Na3TcO4 (space group Pmn21, No. 31) / r²SCAN / energy of formation: -1.7 eV per atom
CdAlPS (space group I212121, No. 24) / r2SCANh / energy of formation: -0.8 eV per atom
Sc2MnPt (space group Fm-3m) / r²SCAN / net moment: 1.0 μB per atom
Cs2NaBiBr6 (space group Fm-3m, No. 225) / a fit to the RPA's screening (on r2SCAN's bands) / inverse range of the screening: 1.14 Å⁻¹
Cs3LuCl6 (space group P21/c) / r²SCAN / net moment: 0.0 μB per atom
NaPt3B2 (space group P6/mmm, No. 191) / r²SCAN / bulk modulus: 182 GPa
cubic antiperovskite Ni3InC, spin-restricted / r²SCAN / bulk modulus: 206 GPa
BaSiO2S (space group P212121, No. 19) / r2SCAN+rVV10 / energy of formation: -2.8 eV per atom
MgPd2Ga (space group Fm-3m, No. 225) / r²SCAN / spin polarisation of the current, negative for the minority spin: 0.0 %
K4MnPd3F12 (space group P-1, No. 2) / HSE / density: 4.11 g/cm³ / energy above competing phases: 24 meV/atom
FeIn2O4(OH) (space group R3m) / r2SCAN+rVV10 / density: 6.00 g/cm³ / energy above competing phases: 41 meV/atom / cohesive energy: 4.67 eV/atom
TaCoP (space group Pnma) / GGA-PBE / energy of formation: -0.8 eV per atom
YLF (YLF) / DD-r2SCANH with spin-orbit coupling / calculated band gap: 13.6 eV [experimental value: optical gap = 10.7 eV (single crystal, reflection spectra)]
β-titanium trichloride (space group P63/mcm, No. 193) / rev-vdW-DF2 / energy of formation: -1.8 eV per atom [experimental value: TiCl3 (phase not stated): formation enthalpy = -172.3 kcal/mol (298 K, reduction equilibria)]
SrPb2(PF6)F5 (space group P1, No. 1), gap: HSE06, wavelength: 589, thickness: 500 / r2SCAN+rVV10 with independent particles and HSE06's gap, where absorption reaches 1 per μm (remark: by direct transitions alone, 0.34 eV above the indirect gap) / photon energy at which absorption reaches 1 per μm: 6.55 eV
RbMnO2 (space group P-4) / r²SCAN / net moment: 0.2 μB per atom
Th3Pt3Sb4 (space group I-43d, No. 220) / GGA-PBE / volume: 25 Å³ per atom
calcite-type vanadium borate / r2SCAN+U / energy of formation: -2.6 eV per atom
Sr2SbTe (space group C2/m, No. 12) / r²SCAN / net moment: 0.0 μB per atom
Cs2LiNdF6 (space group Fm-3m) / GGA-PBE / volume: 19 Å³ per atom
LiYZrO4 (space group Cmc21) / r²SCAN / energy of formation: -3.4 eV per atom
RhBC4N4 (space group Cmcm, No. 63) / a learned potential, which relaxed it where DFT didn't / volume, as a learned potential alone relaxes it: 13.13 Å³ per atom / formation energy, as a learned potential alone relaxes it: 0.232 eV per atom / energy above rivals, as a learned potential alone relaxes it: 512 meV per atom
BaMgZnSb2 (space group I-4m2, No. 119) / HSE / calculated band gap: 0.5 eV
LaNiGa (space group P-62m) / r²SCAN / energy of formation: -0.6 eV per atom